Ir₃MnDy₂ in P6₃/mmc, #194 / r²SCAN (remark: 4f moments left out) / maximum atomic magnetic moment μ_max 3.47 μ_B / Js 0.00 T / unsigned degree of spin polarisation at EF 0.00 % / energy change from FM to the most stable non-FM ordering -85 meV per magnetic atom
PtHf₁₅C₈N₈ in P1, #1 / GGA-PBEsol / volume per atom 12.0 A^3/atom
Nb₇TaLi₈O₂₄ in R3, #146 / HSE / computed electronic band gap 5.04 eV
Co₂Ca₃O₆ in R3̄c, #167 / r²SCAN / formation energy per atom -2.37 eV per atom